Task: estimate the r2SCAN result for tetragonal YIr2PdB (P4/mmm).
Answer: real relative permittivity (n² − k²) at 633 nm 12 and ε2 at 633 nm 22

Task: estimate the r2SCAN+rVV10 result for tetragonal LaAsTe (P4/nmm).
Answer: unscreened free-carrier plasma energy ħω_p 4.68 eV, minimum unscreened ħω_p over polarizations 2.25 eV, lowest plasmon energy 2.14 eV, optical transparency window width ΔE above the plasmon 0.00 eV, total solar absorptance of an opaque surface 51 % and luminous transmittance of a 10 nm thick film 66 %

Q: What does r2SCAN give for WMoCo6 (P-6m2)?
A: The net magnetic moment μ is 0.00 Bohr magnetons per atom.

Task: estimate the r2SCAN+rVV10 result for tetragonal Au4SnBi2Sb (I4/mmm).
Answer: lightness (L*) 92, a* value -1, b* (CIELAB color) -2 and chroma in the CIE L*a*b* colour space 2